DFT results

compound & space group & method & result & experiment \\
\hline
Cs$_{2}$NaGaCl$_{6}$ & P$\bar{3}$m1, no. 164 & r²SCAN+rVV10 shifted to the HSE06 gap & refractive index at long wavelengths 1.70; electronic permittivity 2.90; refractive index at 589 nm 1.73; birefringence at long wavelengths 0.008; birefringence at 589 nm 0.009; Abbe number 43 & - \\
C$_{16}$H$_{12}$BrFO$_{2}$S & P$\bar{1}$, no. 2 & r²SCAN+rVV10 shifted to the HSE06 gap & refractive index at long wavelengths 1.80; electronic permittivity 3.22; refractive index at 589 nm 1.84; birefringence at long wavelengths 0.235; birefringence at 589 nm 0.264; Abbe number 23 & - \\
InTaTeO$_{5}$(TeO$_{3}$) & Pca2$_{1}$, no. 29 & r²SCAN shifted to the HSE06 gap & refractive index at long wavelengths 2.13; electronic permittivity 4.55; refractive index at 589 nm 2.19; birefringence at long wavelengths 0.102; birefringence at 589 nm 0.112; Abbe number 28 & - \\
Ba3MgTiWO9 & P63mc & r²SCAN shifted to the HSE06 gap & refractive index at long wavelengths 2.06; electronic permittivity 4.26; refractive index at 589 nm 2.11; birefringence at long wavelengths 0.016; birefringence at 589 nm 0.017; Abbe number 29 & - \\
BaSbO$_{2}$At & Cmcm, no. 63 & r²SCAN shifted to the HSE06 gap with spin–orbit coupling & refractive index at long wavelengths 2.19; electronic permittivity 4.78; refractive index at 589 nm 2.29; birefringence at long wavelengths 0.077; birefringence at 589 nm 0.075; Abbe number 15 & - \\
Li$_{3}$OsBr$_{8}$ & C222, no. 21 & r²SCAN+rVV10 shifted to the HSE06 gap & refractive index at long wavelengths 2.61; electronic permittivity 6.81; refractive index at 589 nm 1.83; birefringence at long wavelengths 0.388; birefringence at 589 nm 0.662; onset of direct absorption at 1 per μm 0.87 eV & - \\
RhBO$_{3}$ & R$\bar{3}$c, no. 167 & r²SCAN shifted to the HSE06 gap & refractive index at long wavelengths 2.37; electronic permittivity 5.60; refractive index at 589 nm 2.49; birefringence at long wavelengths 0.100; birefringence at 589 nm 0.107; Abbe number 13 & - \\
C$_{5}$H$_{4}$BaN$_{2}$O$_{5}$ & P$\bar{1}$, no. 2 & r²SCAN+rVV10 shifted to the HSE06 gap & refractive index at long wavelengths 1.75; electronic permittivity 3.08; refractive index at 589 nm 1.79; birefringence at long wavelengths 0.264; birefringence at 589 nm 0.290; Abbe number 30 & - \\
CsLuS$_{2}$ & R$\bar{3}$m, no. 166 & r²SCAN+rVV10 shifted to the HSE06 gap & refractive index at long wavelengths 2.20; electronic permittivity 4.82; refractive index at 589 nm 2.29; birefringence at long wavelengths 0.045; birefringence at 589 nm 0.056; Abbe number 17 & - \\
BaHoIO6 & P312 & r²SCAN shifted to the HSE06 gap & refractive index at long wavelengths 1.77; electronic permittivity 3.14; refractive index at 589 nm 1.80; birefringence at long wavelengths 0.052; birefringence at 589 nm 0.056; Abbe number 43 & - \\
Li$_{2}$BaThBr$_{8}$ & P2/m, no. 10 & r²SCAN+rVV10 shifted to the HSE06 gap & refractive index at long wavelengths 1.81; electronic permittivity 3.29; refractive index at 589 nm 1.85; birefringence at long wavelengths 0.054; birefringence at 589 nm 0.062; Abbe number 28 & - \\
C10H16CdN2O4S4 & P-1 & r²SCAN+rVV10 shifted to the HSE06 gap & refractive index at long wavelengths 1.73; electronic permittivity 3.01; refractive index at 589 nm 1.76; birefringence at long wavelengths 0.243; birefringence at 589 nm 0.270; Abbe number 37 & - \\
HgRu$_{2}$O$_{6}$ & P$\bar{3}$1m, no. 162 & r²SCAN shifted to the HSE06 gap & refractive index at long wavelengths 3.12; electronic permittivity 9.73; refractive index at 589 nm 4.16; birefringence at long wavelengths 0.528; birefringence at 589 nm 1.132; onset of direct absorption at 1 per μm 1.68 eV & - \\
YAgTe$_{2}$ & P$\bar{4}$2$_{1}$m, no. 113 & r²SCAN+rVV10 shifted to the HSE06 gap & refractive index at long wavelengths 3.05; electronic permittivity 9.30; refractive index at 589 nm 3.72; birefringence at long wavelengths 0.096; birefringence at 589 nm 0.081; onset of direct absorption at 1 per μm 1.96 eV & - \\
Cs$_{2}$TlTcCl$_{6}$ & Fm$\bar{3}$m, no. 225 & r²SCAN+rVV10 shifted to the HSE06 gap & refractive index at long wavelengths 1.90; electronic permittivity 3.61; refractive index at 589 nm 1.94; onset of direct absorption at 1 per μm 2.04 eV; calculated onset above band gap 0.00 eV; onset of direct absorption at 10 per μm 4.71 eV & - \\
Cs$_{2}$PdC$_{2}$ & P$\bar{3}$m1, no. 164 & r²SCAN shifted to the HSE06 gap & refractive index at long wavelengths 2.19; electronic permittivity 4.79; refractive index at 589 nm 2.51; birefringence at long wavelengths 0.551; birefringence at 589 nm 1.013; onset of direct absorption at 1 per μm 2.60 eV & - \\
Cs4Cu6S5 & P31m & r²SCAN+rVV10 shifted to the HSE06 gap & refractive index at long wavelengths 2.03; electronic permittivity 4.11; refractive index at 589 nm 2.15; birefringence at long wavelengths 0.123; birefringence at 589 nm 0.192; Abbe number 9.9 & - \\
FrTlMnCl$_{4}$ & P2$_{1}$/m, no. 11 & r²SCAN+U+rVV10 shifted to the HSE06 gap & refractive index at long wavelengths 1.82; electronic permittivity 3.30; refractive index at 589 nm 1.86; birefringence at long wavelengths 0.046; birefringence at 589 nm 0.051; Abbe number 30 & - \\
AgBiSe2 & R-3m & r²SCAN+rVV10 shifted to the HSE06 gap & refractive index at long wavelengths 3.09; electronic permittivity 9.52; refractive index at 589 nm 3.81; birefringence at long wavelengths 0.005; birefringence at 589 nm 0.378; onset of direct absorption at 1 per μm 2.19 eV & - \\
Cu2CeLi2S4 & C2/m & r²SCAN shifted to the HSE06 gap & refractive index at long wavelengths 2.69; electronic permittivity 7.25; refractive index at 589 nm 3.23; birefringence at long wavelengths 0.547; birefringence at 589 nm 1.064; onset of direct absorption at 1 per μm 1.50 eV & - \\
CaLa$_{2}$HfO$_{6}$ & R3, no. 146 & r²SCAN shifted to the HSE06 gap & refractive index at long wavelengths 1.98; electronic permittivity 3.94; refractive index at 589 nm 2.02; birefringence at long wavelengths 0.050; birefringence at 589 nm 0.052; Abbe number 41 & - \\
Na$_{3}$Ho$_{2}$BiO$_{6}$ & C2/m, no. 12 & r²SCAN shifted to the HSE06 gap & refractive index at long wavelengths 1.99; electronic permittivity 3.98; refractive index at 589 nm 2.05; birefringence at long wavelengths 0.128; birefringence at 589 nm 0.134; Abbe number 24 & - \\
RbHgF$_{4}$ & C2/c, no. 15 & r²SCAN shifted to the HSE06 gap & refractive index at long wavelengths 1.71; electronic permittivity 2.92; refractive index at 589 nm 1.93; birefringence at long wavelengths 0.365; birefringence at 589 nm 0.700; onset of direct absorption at 1 per μm 2.32 eV & - \\
KSr$_{2}$F$_{6}$ & Immm, no. 71 & r²SCAN shifted to the HSE06 gap & refractive index at long wavelengths 1.45; electronic permittivity 2.10; refractive index at 589 nm 1.47; birefringence at long wavelengths 0.133; birefringence at 589 nm 0.153; Abbe number 27 & - \\
HgNiF6 & R-3 & r²SCAN+U shifted to the HSE06 gap & refractive index at long wavelengths 1.95; electronic permittivity 3.80; refractive index at 589 nm 2.07; birefringence at long wavelengths 0.035; birefringence at 589 nm 0.047; Abbe number 9.8 & - \\
Ba$_{2}$CuF$_{6}$ & I4/mmm, no. 139 & r²SCAN shifted to the HSE06 gap & refractive index at long wavelengths 1.57; electronic permittivity 2.47; refractive index at 589 nm 1.59; birefringence at long wavelengths 0.040; birefringence at 589 nm 0.056; Abbe number 45 & - \\
monoclinic Cs$_{2}$CdI$_{4}$ & P2$_{1}$/m, no. 11 & r²SCAN+rVV10 shifted to the HSE06 gap & refractive index at long wavelengths 1.87; electronic permittivity 3.49; refractive index at 589 nm 1.93; birefringence at long wavelengths 0.014; birefringence at 589 nm 0.015; Abbe number 21 & - \\
C$_{10}$H$_{6}$Br$_{4}$Cl$_{2}$CuN$_{2}$ & C2/c, no. 15 & r²SCAN+rVV10 shifted to the HSE06 gap & refractive index at long wavelengths 1.84; electronic permittivity 3.39; refractive index at 589 nm 1.89; birefringence at long wavelengths 0.184; birefringence at 589 nm 0.189; Abbe number 19 & - \\
Fr$_{2}$TlF$_{5}$ & P4/mmm, no. 123 & r²SCAN shifted to the HSE06 gap & refractive index at long wavelengths 1.52; electronic permittivity 2.32; refractive index at 589 nm 1.54; birefringence at long wavelengths 0.013; birefringence at 589 nm 0.014; Abbe number 53 & - \\
CMnO3 & P2/c & r²SCAN+U shifted to the HSE06 gap & refractive index at long wavelengths 1.73; electronic permittivity 3.00; refractive index at 589 nm 1.76; birefringence at long wavelengths 0.219; birefringence at 589 nm 0.233; Abbe number 47 & CMnO3 (calcite type, R-3c): refractive index = 1.738 (geometric mean of ordinary (twice) and extraordinary indices); CMnO3 (rhodochrosite, R-3c): size of the birefringence = 0.22 (at 589 nm) \\
KPdAsS4 & I4/mcm & r²SCAN+rVV10 shifted to the HSE06 gap & refractive index at long wavelengths 2.23; electronic permittivity 4.96; refractive index at 589 nm 2.36; birefringence at long wavelengths 0.464; birefringence at 589 nm 0.574; onset of direct absorption at 1 per μm 3.14 eV & - \\
Na2Sc2NpSe6 & C2/m & r²SCAN+rVV10 shifted to the HSE06 gap & refractive index at long wavelengths 2.47; electronic permittivity 6.12; refractive index at 589 nm 2.70; birefringence at long wavelengths 0.268; birefringence at 589 nm 0.401; onset of direct absorption at 1 per μm 2.48 eV & - \\